With r²SCAN+D4, we obtain for the neutral sulfur vacancy (V(S)) in Hg2SSe (No. 122) (32-atom cell, from the pure elements) an E_f of 2.04 eV. Calculations on Pt3S3TeSe2 (No. 8) with r²SCAN+SOC (remark: doubtful: it includes the strain energy of another functional's geometry) yield a heat of formation of -0.42 eV atom⁻¹. Calculations on In2Ga5Sb7 (P1) with r²SCAN yield a lattice constant a of 4.413 Å, a lattice constant b of 7.647 Å and a c-axis length of 13.31 Å. Calculations on Ca8PtIn2 (C2/m) with r²SCAN yield a N(E) within ~0.4 eV of EF of 0.688 states/eV per atom.